DFT results

DFT-r2SCAN predicts that KTlCu4Nb2S8 (Pm, #6) has a shortest Nb–neighbor distance in the first coordination shell of 2.282 Å and a first-shell Nb bond distance (max.) of 2.332 Å.
DFT-r2SCAN predicts that R-Nb2O5 has a shortest Nb–neighbor distance in the first coordination shell of 1.774 Å and a first-shell Nb bond distance (max.) of 2.208 Å.
r²SCAN+D3(BJ) predicts that VMoNbS6 (Cm) has a shortest Nb–neighbor distance in the first coordination shell of 2.435 Å and a first-shell Nb bond distance (max.) of 2.456 Å.